Computed values

Crystal & Space group & Case & Theory & Result \\
\hline
NbSi5C6 & P3m1 & - & DFT-PBEsol & theoretical E_gap 0.00 eV \\
SnSi2Ge3 & Imm2, no. 44 & - & GW (G₀W₀@PBE) & theoretical E_gap 0.71 eV \\
ZrFeO3 & R3c, no. 161 & - & SevenNet-0 (machine-learned potential) & bulk elastic modulus 136 GPa \\
TiTa3O8 & Immm, no. 71 & at a pressure of 20 GPa & DFT-PBEsol & N(E) within ~0.4 eV of E_F 0.438 states/eV per atom \\